Task: estimate the ωB97M-V/C-PCM//B3LYP-D4 result for Ga–O bond cleavage in GaCl2(H2O)-OGa(OH)2(H2O) (a cluster model of Ga2O3) by HF2⁻ in aqueous solution (3 additional explicit waters, etchant concentration 1 mol/L, via initial coordination of the entering group to the metal) (remark: this method missed its lab check; includes the metal's uptake of water; the metal may hold too few waters; forms with a further bridge, which can be much lower, were left out).
Answer: ΔG_PC relative to isolated reactants (T = 25 °C) -19.4 kJ mol⁻¹

Task: estimate the ωB97M-V/SMD//B3LYP-D4 result for the aqueous cleavage of the Si-C bond of SiF3-CH=CH2 (a cluster model of a low-k film, as made or after a plasma) by water (3 additional explicit water molecules, pure water, associative mechanism) (remark: this method missed its lab check).
Answer: ΔG_PC relative to isolated reactants (T = 25 °C) -73.1 kJ mol⁻¹

Task: estimate the ωB97M-V/C-PCM//B3LYP-D4 result for the reaction Ge(GeH3)(OH)2-GeH3 + OH⁻ (Ge-Ge cleavage, aqueous, Ge cluster model) (microsolvated with 1 extra H2O, 1 mol·L⁻¹ etchant, associative (via adduct)) (remark: this method missed its lab check; with so few waters the separated reactants lie too high, so the etchant seems too reactive).
Answer: ΔG_PC relative to isolated reactants (T = 25 °C) -19.1 kJ mol⁻¹

Q: What does LC-ωPBE-D3(BJ)/SMD//B3LYP-D4 give for the reaction Ge(OH)2F-GeH3 + HF2⁻ (Ge-Ge cleavage, aqueous, Ge cluster model) (3 additional explicit water molecules, 1 M etchant, associative mechanism) (remark: this method missed its lab check)?
A: The ΔG_PC relative to isolated reactants (T = 25 °C) is 1.6 kJ mol⁻¹.

Q: What does ωB97M-V/SMD//B3LYP-D4 give for the aqueous cleavage of the Zn-O bond of Zn(OH)(H2O)2-OGa(OH)2(H2O) (a cluster model of an oxide of In, Ga, Zn or Sn, such as IGZO or ITO) by acid hydrolysis with H3O⁺ (3 additional explicit water molecules, 1 M etchant, hydrolysis) (remark: this method missed its lab check; includes the metal's uptake of water; the metal may hold too few waters; forms with a further bridge, which can be much lower, were left out)?
A: The ΔG_PC relative to isolated reactants (T = 25 °C) is -46.2 kJ mol⁻¹.

Q: What does r2SCAN-D4/SMD//B3LYP-D4 give for neutral Si–N hydrolysis of Si(OH)3-NHSi(NH2)3 (Si3N4 cluster model) in water (3 additional explicit water molecules, pure water, associative mechanism) (remark: this method missed its lab check)?
A: The ΔG_PC relative to isolated reactants (T = 25 °C) is -34.1 kJ mol⁻¹.

Task: estimate the r2SCAN-D4/SMD//B3LYP-D4 result for OH⁻-induced rupture of the Si–H bond of SiH(OH)2-H in aqueous media (3 additional explicit water molecules, 1 M etchant, associative mechanism) (remark: this method missed its lab check).
Answer: ΔG_PC relative to isolated reactants (T = 25 °C) -107.7 kJ mol⁻¹

Q: What does ωB97M-V/C-PCM//B3LYP-D4 give for the cleavage of the Si–Si bond in the Si cluster model SiF3-SiH2OH by aqueous OH⁻ (3 additional explicit water molecules, 1 M etchant, associative mechanism) (remark: this method missed its lab check)?
A: The ΔG_PC relative to isolated reactants (T = 25 °C) is -207.2 kJ mol⁻¹.

Q: What does ωB97M-V/SMD//B3LYP-D4 give for the aqueous cleavage of the Si-O bond of Si(OH)3-OB(OH)2 (a cluster model of borosilicate glass) by HF2⁻ with NH4⁺ (3 further explicit waters, etchant at 1 mol/L, its parts already together, associative path) (remark: this method missed its lab check)?
A: The ΔG_PC relative to isolated reactants (T = 25 °C) is 3.7 kJ mol⁻¹.

Q: What does LC-ωPBE-D3(BJ)/SMD//B3LYP-D4 give for the aqueous cleavage of the Si-O bond of SiF3-OSiF3 (a cluster model of SiO2) by HF (3 further explicit waters, etchant at 1 mol/L, associative path) (remark: this method missed its lab check)?
A: The ΔG_PC relative to isolated reactants (T = 25 °C) is -7.1 kJ mol⁻¹.

Task: estimate the ωB97M-V/C-PCM//B3LYP-D4 result for F⁻-induced Si-Ge bond rupture with NH4⁺ present in the Si(OH)3-GeH3 cluster model of SiGe in aqueous media (3 extra explicit H2O, [preassociated etchant] = 1 M, associative mechanism) (remark: this method missed its lab check).
Answer: ΔG_PC relative to isolated reactants (T = 25 °C) -74.2 kJ mol⁻¹

Task: estimate the r2SCAN-D4/SMD//B3LYP-D4 result for the aqueous cleavage of the Si-O bond of Si(CF3)(OH)2-OSiH3 (a cluster model of a low-k film or a silane's monolayer) by water (3 further explicit waters, in pure water, associative path) (remark: this method missed its lab check).
Answer: ΔG_PC relative to isolated reactants (T = 25 °C) 11.6 kJ mol⁻¹

Task: estimate the ωB97M-V/SMD//B3LYP-D4 result for the aqueous cleavage of the Si-O bond of Si(OH)3-OSO2OH (a cluster model of SiO2 in sulfuric acid) by HO2⁻ (keeping its O-O bond) (3 further explicit waters, etchant at 1 mol/L, associative path) (remark: this method missed its lab check).
Answer: ΔG_PC relative to isolated reactants (T = 25 °C) -121.5 kJ mol⁻¹

Task: estimate the ωB97M-V/SMD//B3LYP-D4 result for the aqueous oxidation of the Si-Si bond of SiF3-SiH2F (a cluster model of silicon) by H2O2 (3 further explicit waters, etchant at 1 mol/L, multistep oxidation) (remark: this method missed its lab check).
Answer: ΔG_PC relative to isolated reactants (T = 25 °C) -567.5 kJ mol⁻¹

Task: estimate the LC-ωPBE-D3(BJ)/SMD//B3LYP-D4 result for the Br2-induced oxidation in water of the Zn–S linkage in a Zn(OH)(H2O)2–SH cluster representing ZnS (3 additional explicit water molecules, 1 M etchant, stepwise oxidation) (remark: this method missed its lab check; includes the metal's uptake of water; the metal may hold too few waters).
Answer: ΔG_PC relative to isolated reactants (T = 25 °C) -120.7 kJ mol⁻¹

Task: estimate the PBE0-D3(BJ)/SMD//B3LYP-D4 result for the aqueous cleavage of the Si-Si bond of Si(SiH3)(OH)2-SiH3 (a cluster model of silicon) by F⁻ (6 further explicit waters, etchant at 1 mol/L, associative path) (remark: this method missed its lab check).
Answer: ΔG_PC relative to isolated reactants (T = 25 °C) -80.6 kJ mol⁻¹